DFT results

HfTaNb3 (Cmcm) was studied in DFT-r2SCAN, where its wavelength at the reflectance minimum equals 530 nm and its reflectance R(λ_dip) equals 43 %.
Within DFT-r2SCAN, YNi4Sn2 (I4/mcm) is found to have a wavelength at the reflectance minimum of 460 nm and a reflectance R(λ_dip) of 42 %.
Y2ScRh4Ge3 (P-4m2) was studied in DFT-r2SCAN, where its wavelength at the reflectance minimum equals 700 nm and its reflectance R(λ_dip) equals 45 %.
Within DFT-r2SCAN, LaMg8Ni4 (I4/mmm) is found to have a wavelength at the reflectance minimum of 610 nm and a reflectance R(λ_dip) of 54 %.
Within DFT-r2SCAN, CaLaSn (I4/mmm) is found to have a wavelength at the reflectance minimum of 520 nm and a reflectance R(λ_dip) of 44 %.
Mn3Co3Si2 (R3m) was studied in DFT-r2SCAN, where its wavelength at the reflectance minimum equals 460 nm and its reflectance R(λ_dip) equals 45 %.
VMnRuAl (P4mm) was studied in DFT-r2SCAN, where its wavelength at the reflectance minimum equals 480 nm and its reflectance R(λ_dip) equals 51 %.
Within DFT-r2SCAN, ZrRhCu2 (I-4m2) is found to have a wavelength at the reflectance minimum of 400 nm and a reflectance R(λ_dip) of 49 %.
ScIr2Ga4 (R-3m) was studied in DFT-r2SCAN, where its wavelength at the reflectance minimum equals 560 nm and its reflectance R(λ_dip) equals 43 %.
Ag2NiO3 (P-3m1) was studied in r2SCAN+U, where its wavelength at the reflectance minimum equals 460 nm and its reflectance R(λ_dip) equals 6 %.
Within DFT-r2SCAN, ScAg4 (I4/mmm) is found to have a wavelength at the reflectance minimum of 600 nm and a reflectance R(λ_dip) of 50 %.
Within DFT-r2SCAN, V8Mn (I4/mmm) is found to have a wavelength at the reflectance minimum of 420 nm and a reflectance R(λ_dip) of 53 %.
Within DFT-r2SCAN, Cr2Co3Ni3 (Pmmm) is found to have a wavelength at the reflectance minimum of 430 nm and a reflectance R(λ_dip) of 64 %.
Within DFT-r2SCAN, Mg3Ag3AuZn2 (P-62m) is found to have a wavelength at the reflectance minimum of 510 nm and a reflectance R(λ_dip) of 70 %.
Within r2SCAN+U, CrV2O6 (P42/mnm) is found to have a wavelength at the reflectance minimum of 520 nm and a reflectance R(λ_dip) of 20 %.
Within DFT-r2SCAN, Sc3CuAl3Si2 (P-62m) is found to have a wavelength at the reflectance minimum of 490 nm and a reflectance R(λ_dip) of 50 %.
Within DFT-r2SCAN, LaAcNi2Sb2 (P-3m1) is found to have a wavelength at the reflectance minimum of 470 nm and a reflectance R(λ_dip) of 32 %.
SrRhBi3 (Pmn21) was studied in r2SCAN+rVV10, where its wavelength at the reflectance minimum equals 520 nm and its reflectance R(λ_dip) equals 49 %.
Mg5Ag2Ga5 (C2/m) was studied in DFT-r2SCAN, where its wavelength at the reflectance minimum equals 670 nm and its reflectance R(λ_dip) equals 71 %.
Within DFT-r2SCAN, La3Al4Ge6 (P-3m1) is found to have a wavelength at the reflectance minimum of 630 nm and a reflectance R(λ_dip) of 43 %.
Ca2Cu3 (Immm) was studied in DFT-r2SCAN, where its wavelength at the reflectance minimum equals 440 nm and its reflectance R(λ_dip) equals 49 %.
Within DFT-r2SCAN, Y2Mg2Fe (I4/mmm) is found to have a wavelength at the reflectance minimum of 580 nm and a reflectance R(λ_dip) of 56 %.
BaNi2Sb2 (I4/mmm) was studied in DFT-r2SCAN, where its wavelength at the reflectance minimum equals 440 nm and its reflectance R(λ_dip) equals 29 %.
Ca2Os2I (P63/mmc) was studied in r2SCAN+rVV10, where its wavelength at the reflectance minimum equals 460 nm and its reflectance R(λ_dip) equals 25 %.